* a-SiO₂ surface at a coverage of 4.1 OH/nm², band of the antisymmetric deformation of CH3 bonded to O (6 modes per cell) at the reacting site before the step O-H* + O-Hf(OMe)3* → (O)2Hf(OMe)2* + MeOH (earlier: Hf(OMe)4 monomer binds at O-H and loses OMe as MeOH), 1.5 nm² cell: GGA-PBEsol (remark: such values missed their lab check in r2SCAN+rVV10; one small patch, and a learned potential made the glass) harmonic vibrational frequency (intensity-weighted average) 1420 1/cm
* β-Si₃N₄(101̄0) with NH₂ and NH coverages of 4.5 and 4.5 nm⁻², band of the antisymmetric N-H stretch of hydrogen-bonded NH2 bonded to Si (one mode per cell) at the reacting site after the step N-H* + SiMe3(NMe2) → N-SiMe3* + HNMe2, 1.3 nm² cell: rev-vdW-DF2 (remark: such values missed their lab check in r2SCAN+rVV10; the product may have lower forms) harmonic normal-mode frequency 3439 1/cm
* bare Ru(0001), gain peak (mostly the symmetric C-H stretch of CH3 bonded to Al) in the infrared difference spectrum (after less before, reacting groups only, field normal to the surface, 20 cm-1 line width) of the step AlMe2(OiPr) → AlMe(OiPr)* + Me*, 1.0 nm² cell: r2SCAN+rVV10 (remark: such values missed their lab check in r2SCAN+rVV10; the product may have lower forms) harmonic normal-mode frequency 2997 1/cm
* hydroxylated α-Al₂O₃(0001) slab bearing 15.3 bridging OH per square nanometer of surface, band of the O-H stretch of hydrogen-bonded OH bonded to two Al (2 modes per cell) at the reacting site before the step O-H* + RuCp2 → O-Ru(C5H5)* + CpH, 1.4 nm² cell: GGA-PBEsol (remark: such values missed their lab check in r2SCAN+rVV10) harmonic vibrational frequency (intensity-weighted average) 3402 1/cm
* HfO2 (Pca21), C on O's site next to Zr on Hf's site, charge +1, at a 4-fold site of O, C1 symmetry, local vibrational mode: the only one, mainly a stretch of O-C: r²SCAN (remark: its lab check passed, but had no case like this) mode frequency (harmonic) 927 1/cm, harmonic vibrational wavenumber after ¹²C → ¹³C isotopic substitution of the defect's C 905 1/cm, harmonic LVM frequency with one ¹⁶O located 1.45 Å from the defect C replaced by ¹⁸O 909 1/cm
* bare molybdenum (110) substrate, band of the symmetric Mo-C stretch of CH2 bonded to two Mo and O (mixed with the skeletal bend at O bonded to C and two Mo; skeletal bend at Mo bonded to C and 10 Mo; one mode per cell) at the reacting site after the step OMe* → H2C=O* + H* (earlier: OMe is adsorbed alone), 1.1 nm² cell: r2SCAN+rVV10 (remark: such values missed their lab check in r2SCAN+rVV10; the product may have lower forms) harmonic normal-mode frequency 437 1/cm, harmonic frequency with H replaced by D 409 1/cm
* wurtzite GaN (P63mc), B on Ga's site next to interstitial N, charge 0, Cs symmetry, local vibrational mode: the 10th highest of 10, in a phonon gap: r²SCAN (remark: its lab check passed, but had no case like this) mode frequency (harmonic) 381 1/cm, harmonic vibrational frequency with the defect's ¹⁴N replaced by ¹⁵N 379 1/cm, ω_harm (defect B: ¹¹B → ¹⁰B) 383 1/cm
* α-quartz GeO2 (P3121), N on O's site next to N on O's site, charge +1, C1 symmetry, local vibrational mode: the 5th highest of 5, in a phonon gap: r²SCAN (remark: its lab check passed, but had no case like this) mode frequency (harmonic) 351 1/cm, vibrational frequency in the harmonic approximation with both defect N atoms labeled as ¹⁵N rather than ¹⁴N 343 1/cm
* HfZrO₄ (Pc), Si_Hf-Oᵢ associate, polar orthorhombic phase, Hf and Zr in alternate (001) planes, charge +2, at a 4-fold site of O, C1 symmetry, local vibrational mode: the 3rd highest of 5, mainly a stretch of O-O: r²SCAN (remark: its lab check passed, but had no case like this) mode frequency (harmonic) 904 1/cm, harmonic frequency with ¹⁸O replacing ¹⁶O at both O sites of the defect 879 1/cm, localized-mode frequency in the harmonic approximation with an O at 1.47 Å from the defect's O labeled as ¹⁸O rather than ¹⁶O 880 1/cm
* amorphous InGaZnO4 with 6.9 OH per nm², band of the O-H stretch of OH bonded to Ga and In (one mode per cell) at the reacting site after the step O-SiH2(NEt2)* + H2O → O-SiH2(OH)* + HNEt2 (earlier: SiH2(NEt2)2 binds at O-H and loses NEt2 as HNEt2), 1.2 nm² cell: r2SCAN+rVV10 (remark: such values missed their lab check in r2SCAN+rVV10; one small patch, and a learned potential made the glass; the product may have lower forms) harmonic normal-mode frequency 3807 1/cm, anharmonicity-corrected wavenumber (Morse model) 3620 1/cm, harmonic frequency with H replaced by D 2772 1/cm
* Si-I, S_Si-Nᵢ associate, charge 0, Cs symmetry, local vibrational mode: the 2nd highest of 3: r²SCAN (remark: a nearby empty level may soften the modes too much; may depend on the cell's size and k-points) mode frequency (harmonic) 682 1/cm, harmonic vibrational frequency with the defect's ¹⁴N replaced by ¹⁵N 669 1/cm, ω_harm (²⁸Si → ³⁰Si at one Si 1.74 Å from defect N) 675 1/cm
* Ge-I, B_Ge-Liᵢ associate, at the measured lattice, charge 0, C3v symmetry, local vibrational mode: the 3rd highest of 4, 2-fold degenerate: RPBE (remark: may depend on the cell's size and k-points) mode frequency (harmonic) 390 1/cm
* baddeleyite (ZrO₂), C_O-Y_Zr associate, charge 0, at a 3-fold site of O, C1 symmetry, local vibrational mode: the only one, mainly a stretch of O-C: RPBE at r2SCAN's lattice (remark: its lab check passed, but had no case like this) mode frequency (harmonic) 902 1/cm